Simulation summary

1. gas-phase dissociative ionization e⁻ + BMe2(OH) → BMe2⁺ + OH + 2 e⁻: B2GP-PLYP-D3(BJ)//ωB97X-D3(BJ) (remark: not checked against measurements) 0 K thermochemical threshold energy 12.32 eV
2. gas-phase ion-pair dissociation e⁻ + HfCl3(OCH2CF3) → HfCl2(OCH2CF3)⁺ (rearranged) + Cl⁻ + e⁻: ωB97M-V//ωB97X-D3(BJ) (remark: not checked against measurements) 0 K thermochemical threshold energy 8.34 eV
3. O⁻ + SiF⁺ ion-pair channel of gas-phase SiOF under electron impact: B2GP-PLYP-D3(BJ)//ωB97X-D3(BJ) (remark: not checked against measurements) 0 K thermochemical threshold energy 11.61 eV
4. gas-phase dissociative electron attachment e⁻ + ZnMe2(PMe3) → ZnMe(PMe3) + CH3⁻: ωB97M-V//ωB97X-D3(BJ) (remark: not checked against measurements) 0 K thermochemical threshold energy 3.11 eV
5. gas-phase ion-pair formation e⁻ + ZrCp(OH)2 → Zr(OH)2⁺ + Cp⁻ + e⁻: B2GP-PLYP-D3(BJ)//ωB97X-D3(BJ) (remark: not checked against measurements) 0 K thermochemical threshold energy 9.03 eV
6. the gas-phase ion-pair formation e⁻ + SiI(OMe)3 → SiI(OMe)2⁻ + OCH3⁺ (rearranged) + e⁻: ωB97M-V//ωB97X-D3(BJ) (remark: not checked against measurements) 0 K thermochemical threshold energy 9.79 eV
7. dissociative ionization of gas-phase MoOBr3 by electron impact to give MoBr3⁺ + O + 2e⁻: B2GP-PLYP-D3(BJ)//ωB97X-D3(BJ) (remark: not checked against measurements) 0 K thermochemical threshold energy 14.89 eV
8. the gas-phase ion-pair formation e⁻ + In(C5Me5)Me2 → In(C5Me5)Me⁺ + CH3⁻ + e⁻: r2SCAN-D4//ωB97X-D3(BJ) (remark: not checked against measurements) 0 K thermochemical threshold energy 7.83 eV
9. dissociative electron capture by gaseous VOBr2 to give VOBr + Br⁻: CCSD(T)//ωB97X-D3(BJ) (remark: not checked against measurements; some of this molecule's thresholds have a large triples correction) 0 K thermochemical threshold energy 0.31 eV
10. gas-phase ion-pair formation e⁻ + SeH(SiMe3) → Se(SiMe3)⁺ + H⁻ + e⁻: CCSD(T)//ωB97X-D3(BJ) (remark: not checked against measurements) 0 K thermochemical threshold energy 11.03 eV
11. gas-phase dissociative ionization e⁻ + AlCl2(NEt2) → AlCl2 + NEt2⁺ (rearranged) + 2 e⁻: r2SCAN-D4//ωB97X-D3(BJ) (remark: not checked against measurements) 0 K thermochemical threshold energy 8.90 eV
12. the gas-phase dissociative electron attachment e⁻ + FeI2(CO)3 → FeI(CO)3 + I⁻: PBE0-D3(BJ)//ωB97X-D3(BJ) (remark: not checked against measurements; a ground state's spin is unsure) 0 K thermochemical threshold energy -1.37 eV
13. the gas-phase dissociative ionization e⁻ + ZnCl(OPh) → Zn(OPh)⁺ + Cl + 2 e⁻: B2GP-PLYP-D3(BJ)//ωB97X-D3(BJ) (remark: not checked against measurements; a ground state's spin is unsure) 0 K thermochemical threshold energy 11.98 eV
14. gas-phase dissociative electron attachment e⁻ + SiMe2(OSiMe3) → SiMe2 + OSiMe3⁻: B2GP-PLYP-D3(BJ)//ωB97X-D3(BJ) (remark: not checked against measurements) 0 K thermochemical threshold energy 1.73 eV
15. gas-phase dissociative electron attachment e⁻ + ZrCl4(PMe3) → ZrCl4⁻ + PMe3: ωB97M-V//ωB97X-D3(BJ) (remark: not checked against measurements) 0 K thermochemical threshold energy -0.67 eV
16. the gas-phase dissociative ionization e⁻ + P(SiH3)2 → P(SiH3)⁺ (rearranged) + SiH3 + 2 e⁻: ωB97M-V//ωB97X-D3(BJ) (remark: not checked against measurements) 0 K thermochemical threshold energy 10.85 eV
17. fragmentation of gaseous Mo(OH)4 into Mo(OH)3 and OH⁻ upon electron capture: r2SCAN-D4//ωB97X-D3(BJ) (remark: not checked against measurements) 0 K thermochemical threshold energy 2.06 eV
18. dissociative ionization of gas-phase Si(CF3)F2 by electron impact to give Si(CF3)F⁺ + F + 2e⁻: r2SCAN-D4//ωB97X-D3(BJ) (remark: not checked against measurements) 0 K thermochemical threshold energy 14.73 eV
19. gas-phase ion-pair dissociation e⁻ + TeO2F2 → TeO2F⁺ (rearranged) + F⁻ + e⁻: ωB97M-V//ωB97X-D3(BJ) (remark: not checked against measurements; unsure, as CCSD(T) disagrees) 0 K thermochemical threshold energy 9.90 eV
20. gas-phase dissociative electron attachment e⁻ + SiH3(OEt) → SiH2(OEt)⁻ + H: CCSD(T)//ωB97X-D3(BJ) (remark: not checked against measurements) 0 K thermochemical threshold energy 2.61 eV
21. GeF4⁻ + H2O⁺ ion-pair channel of gas-phase GeF4(OH2) under electron impact: PBE0-D3(BJ)//ωB97X-D3(BJ) (remark: not checked against measurements) 0 K thermochemical threshold energy 11.18 eV
22. gas-phase dissociative ionization e⁻ + SiMe3(OAc) → SiMe3 + OAc⁺ (rearranged) + 2 e⁻: ωB97M-V//ωB97X-D3(BJ) (remark: not checked against measurements) 0 K thermochemical threshold energy 13.02 eV
23. gas-phase dissociative ionization e⁻ + Hf(NMe2)2(OH)2 → Hf(NMe2)(OH)2 + NMe2⁺ + 2 e⁻: ωB97M-V//ωB97X-D3(BJ) (remark: not checked against measurements; a ground state's spin is unsure; the ion is taken intact, though it has a lower isomer) 0 K thermochemical threshold energy 12.80 eV
24. gas-phase ion-pair formation e⁻ + SeH(OtBu) → SeH⁻ + OtBu⁺ (rearranged) + e⁻: PBE0-D3(BJ)//ωB97X-D3(BJ) (remark: not checked against measurements) 0 K thermochemical threshold energy 5.93 eV